According to DFT-r2SCAN, the Sn 3d XPS peak of hexagonal MoSn2 [P6_222] (reference: white tin, in space group 141) has a BE relative to EF of 484.75 eV, a BE shift of -0.15 eV, an initial-state BE shift of -0.32 eV and a final-state part of the XPS binding energy shift of 0.17 eV.
According to r2SCAN + SOC, holes in CaPd3O4 [Pm-3n] (remark: The undoped crystal's own electrons and holes change the coefficient by 10 μV/K or more up to 10²⁰ per cm³ at 300 K, up to 10²¹ at 600 K and up to 10²¹ at 900 K, and the second set's often at heavier doping and lower temperature too. Those values, of which some even have their sign reversed, hang on the overlap, and on giving electrons and holes the same relaxation time. r2SCAN can close a real gap) has a Seebeck coefficient at room temperature and a carrier concentration of 1e+18 cm⁻³ of -9 uV/K, a Seebeck coefficient at room temperature and a carrier concentration of 1e+19 cm⁻³ of -7 uV/K, a Seebeck coefficient at room temperature and a carrier concentration of 1e+20 cm⁻³ of 18 uV/K and a Seebeck coefficient at room temperature and a carrier concentration of 1e+21 cm⁻³ of 71 uV/K.
According to DFT-r2SCAN, monoclinic KLYF [P2_1/c] has a percent change in lattice parameter a per 1% change in volume of 0.30, an axial strain εb (%) at a volume strain of 1% of 0.41 and a percent change in lattice parameter c per 1% change in volume of 0.36.
According to DFT-r2SCAN, rhombohedral GaRu4ScZr2 [R-3m] has a critical temperature for superconductivity with Coulomb parameter μ* = 0.10 of 0.00 K and a critical temperature for superconductivity with Coulomb parameter μ* = 0.16 of 0.00 K.
At the DFT-r2SCAN level, the Ta 4f XPS peak of D022 tantalum trialuminide (reference: tantalum, in space group 229) shows a BE relative to EF of 22.45 eV, a BE shift of 0.85 eV, an initial-state BE shift of 0.69 eV and a final-state part of the XPS binding energy shift of 0.15 eV.
According to r2SCAN+rVV10, tetragonal C12H12Ag2N8Zn [P-42_1c] has an Ag RMS displacement per axis at 298 K of 0.143 angstrom, a Zn RMS displacement per axis at 298 K of 0.121 angstrom, a C RMS displacement per axis at 298 K of 0.146 angstrom, a N RMS displacement per axis at 298 K of 0.141 angstrom and a H RMS displacement per axis at 298 K of 0.215 angstrom.
At the DFT-r2SCAN level, Chevrel-phase Mo6S8Y shows a formation enthalpy of -1.1 eV atom⁻¹.
At the DFT-r2SCAN level, rhombohedral MgO3Pb [R3c] (at 600 K) shows an a-axis lattice thermal conductivity of 4.5 W m-1 K-1, a lattice thermal conductivity along the b axis of 4.5 W m-1 K-1 and a c-axis lattice thermal conductivity of 5.2 W m-1 K-1.
According to r2SCAN+rVV10, chalcopyrite cadmium tin arsenide has a root mean square atomic displacement (Cd, ∥ c, 298 K) of 0.137 angstrom, a root mean square atomic displacement (Cd, ⊥ c, 298 K) of 0.135 angstrom, a root mean square atomic displacement (Sn, ∥ c, 298 K) of 0.103 angstrom, a root mean square atomic displacement (Sn, ⊥ c, 298 K) of 0.108 angstrom, a root mean square atomic displacement (As, ∥ c, 298 K) of 0.112 angstrom and a root mean square atomic displacement (As, ⊥ c, 298 K) of 0.109 angstrom.
According to r2SCAN+U and HSE06, tetragonal Ba3FeO7Sb [I4mm] has an ion-clamped dielectric constant of 4.19, a lattice contribution to the static dielectric constant of 13.6, an optical index n of 2.05, a refractive index anisotropy (Δn) of 0.061, a reflectance in the transparent region below the gap of 0.118 and an electronic contribution to the polarizability of 22.3 Å³ per formula unit.
At the r2SCAN+rVV10 level, hexagonal NSbSr3 [P6_3/mmc] (at 300 K) shows a phonon thermal conductivity of 2.8 W m-1 K-1, a κ_lat without phonon-isotope scattering of 2.8 W m-1 K-1, a lattice thermal conductivity κL for 100 nm grains of 2.4 W m-1 K-1, a thermal diffusivity of the lattice of 2.1 mm²/s, a constant-volume volumetric heat capacity ρc_v of 1.37 MJ/(m³ K) and a heat-capacity-weighted phonon–phonon linewidth in per cent of frequency of 2.8.
According to HSE06 + SOC, conduction-band electrons in monoclinic PdSe3Si [C2/m] has a peak thermoelectric power factor per relaxation time at room temperature of 7.1 ×10¹⁰ W/(m K² s), a peak thermoelectric power factor per relaxation time at 600 K of 22 ×10¹⁰ W/(m K² s) and a peak thermoelectric power factor per relaxation time at 900 K of 38 ×10¹⁰ W/(m K² s).